First-principles data

At the rev-vdW-DF2 level, the bond-breaking step that turns adsorbed CH3C into adsorbed CH2C plus hydrogen adatom on Si/Ti-terminated Ti5Si3(0001) (remark: not checked against measurements; the program warned about an electronic state; an adsorbed atom has sunk below the surface) shows a reaction energy (each species adsorbed separately) of -0.97 eV.
At the rev-vdW-DF2//r2SCAN+rVV10 level, the reaction O-SiHCl2* + O → O-SiCl2* + OH (hydrogen abstraction by a radical; following O-H* + SiHCl3 → O-SiHCl2* + HCl; the grafted Si is bonded to one O of the surface) on α-cristobalite SiO2(101) with a single-silanol density of 4.9 nm⁻² (1.63 nm² cell) (remark: not checked against measurements) shows a reaction energy (from the separated reactants to the separated products, at the best site found) of -0.73 eV.
At the r2SCAN+rVV10//rev-vdW-DF2 level, the bond-breaking step SiH4* → SiH3* + H* on fluorine-precovered ruthenium (0001), 11.8 F nm⁻² (1.02 nm² cell) (remark: not checked against measurements; an adsorbed state may be short-lived) shows a reaction energy (each species adsorbed separately) of 0.31 eV.
According to HSE06-D3(BJ)//r2SCAN+rVV10, the etch step (*Si)2SiCl2 + Br(g) → (*Si)SiBrCl2 + *Si• (Br• breaking the Si-Si back bond; once the site has reacted with 1 Cl2) on mono-Cl-terminated Si(100)-(2×1) (one Cl bonded to each dimer atom) (1.18 nm² cell) (remark: not checked against measurements; includes the strain of a crowded layer; the path was followed in a higher electronic state; without the halogen atom's spin-orbit coupling) has a reaction energy (from the separated reactants to the product) of -1.91 eV.
According to rev-vdW-DF2, the dissociation of adsorbed SiH3SiH2 into adsorbed SiH3 and SiH2 on Ni/Si-terminated NiSi(010) (lattice parameters b < a < c) (remark: not checked against measurements; a pose with a barely broken bond is lower) has a reaction energy (each species adsorbed separately) of -0.41 eV.
According to r2SCAN+rVV10, the reaction AsH3(g) → AsH2* + H* (dissociative adsorption) at the two atoms of one dimer (bare As and bare As) on clean AlAs(001) in its c(4×4)-β reconstruction (the dimer is the middle one of its block, 1.28 nm² cell) (remark: not checked against measurements; other bonds change too) has a reaction energy (from the separated reactants to the product) of 0.90 eV.
At the RPBE//rev-vdW-DF2 level, the reaction SiH3CH3* → SiH2CH3* + H* on Si-terminated MnP-type RhSi(011) (axes b < a < c) precovered with 12.6 Si per nm² (1.58 nm² cell) (remark: not checked against measurements; the search may have missed a lower arrangement of the layer) shows a reaction energy (each species adsorbed separately) of -0.74 eV.
At the rev-vdW-DF2 level, the SiHCl3* → SiCl3* + H* step on ZrSi2(021) with Si termination and axes c < a < b (remark: not checked against measurements) shows a reaction energy (each species adsorbed separately) of -1.28 eV.
According to r2SCAN on r2SCAN+rVV10 geometries, the reaction Si-O + HCl → Si-Cl + H-O of one molecule with one Si-O bond in glassy Hf2Si2O5N2 (at one 1.7 Å bond picked as typical, with the attacked Si bonded to 3 O and 1 N, and the leaving O to 2 Si and 1 Hf at angles of 121° and 127° to the bond) (remark: the same calculation in r2SCAN+rVV10 missed its lab check on reaction energies; a learned potential made the glass; other bonds change too; the search is unsure in glasses with a metal; the molecule splits at another bond first) has a reaction energy (from the free gas and the empty glass, negative if favourable) of 3.27 eV.
At the r2SCAN+rVV10//rev-vdW-DF2 level, the dissociation AlH* → Al* + H* on Al/Ru-terminated RuAl(110) (remark: this method puts whole depositions too far uphill; the slab's lower magnetic state isn't used) shows a reaction energy (each species adsorbed separately) of -0.27 eV.
At the rev-vdW-DF2//r2SCAN+rVV10 level, the etch step *SH + *SH → *S + H2S(g) (H2S forming from SH and a neighbouring SH; once the site has reacted with 2 HBr) on adsorbate-free zinc-blende ZnS(110) surface (1.22 nm² cell) (remark: not checked against measurements; the initial surface may have a lower form) shows a reaction energy (to the separated products) of 0.97 eV and a reaction energy (to the adsorbed products, before desorption) of 0.04 eV.
According to HSE06-D3(BJ)//r2SCAN+rVV10, the reaction SnH3* → SnH2* + H* (decomposition of an adsorbed fragment; the group's H moves to a surface Ge atom that is two bonds from its site, and its Sn atom bonds to a surface Ge atom that is two bonds from its site) at the two atoms of one dimer (Ge-SnH3 and Ge-H) on otherwise clean Ge(001)-2×1 (2.56 nm² cell) (remark: not checked against measurements; a state with two lone dangling bonds may have a lower, spin-polarized form) has a reaction energy of -0.37 eV.
According to r2SCAN+rVV10, the etch step (*F)(*O)2(*OH)GaF2 → the surface without it + GaF3(g) (GaF3 leaving; once the site has reacted with 3 HF) on uncovered (010) surface of beta-phase Ga2O3 (1.37 nm² cell) (remark: not checked against measurements; it's only for a move to another site; the surface is metastable, as it has a lower form) has a reaction energy (to the adsorbed products, before desorption) of 0.83 eV.
According to r2SCAN+rVV10//rev-vdW-DF2, the reaction Al(N(CH3)2)2* → Al(N(CH3)2)* + N(CH3)2* on Al/Cu-terminated η2-CuAl(001) (axes b < c < a) (remark: this method puts whole depositions too far uphill) has a reaction energy (each species adsorbed separately) of 0.63 eV.
At the HSE06-D3(BJ)//r2SCAN+rVV10 level, the reaction AsH2* → AsH* + H* (decomposition of an adsorbed fragment; the group's H moves to a surface P atom that is three or more bonds from its site, and its As atom bonds to a surface P atom that is three or more bonds from its site) at two bonded surface atoms (Ga-AsH2 and P-H) on otherwise bare GaP(110) surface (1.25 nm² cell) (remark: not checked against measurements) shows a reaction energy of 1.52 eV.
At the RPBE//r2SCAN+rVV10 level, the reaction ZnEt* → Zn* + Et* (further dissociation; following ZnEt2 → ZnEt* + Et*; the grafted Zn is bonded to three Cu of the surface) on clean Cu(111) (0.88 nm² cell) (remark: not checked against measurements; other bonds change too) shows a reaction energy of 1.11 eV.